{"compound": "4H-carborundum", "system": "vanadium replacing C, neutral defect with 3 unpaired electrons at the C k site of the 4H polytype, off-site V after relaxation (similar to a vacancy–interstitial pair), isotropic average", "method": "HSE06 (partly with r²SCAN force constants) + T-matrix and Boltzmann transport", "remark": "the same calculation in r2SCAN missed its lab check; leaves out scattering by the defect's spin or reorientation; from a small supercell, whose images affect the defect strongly", "phonon thermal conductivity at 300 K and a defect density of 1 × 10¹⁷ cm⁻³ [W/m·K]": 469, "phonon thermal conductivity at 300 K and a defect density of 1 × 10¹⁸ cm⁻³ [W/m·K]": 452, "phononic thermal conductivity at 300 K with 1 × 10¹⁹ defects per cubic centimetre [W/m·K]": 353, "κph (T = 300 K, N_def = 1 × 10²⁰ cm⁻³) [W/m·K]": 183}
{"compound": "β-Ga2O3", "space_group": "C2/m", "system": "W on Ga's site, octahedral Ga site, charge +3, no free-carrier scattering, 1e20 defects/cm³, averaged over directions", "method": "r²SCAN + T-matrix and Boltzmann transport", "remark": "this method missed its lab check on dopants that give free carriers; the defect's scattering is probably a little low; the change in the bonds probably reaches beyond the atoms calculated", "lattice thermal conductivity κL at 300 K including only the force-constant perturbation of the defect [W/m·K]": 11.6}